DFT results

Ca$_{6}$AgAuGa$_{4}$ (space group I4/mmm, tetragonal) by SOGGA (remark: doubtful: it includes the strain energy of another functional's geometry) => E$_{f}$ -0.4 eV atom⁻¹
Mg$_{5}$S$_{4}$Se (space group C2/m, monoclinic) by PET-OMat-S (machine-learned potential) => bulk modulus K 71 GPa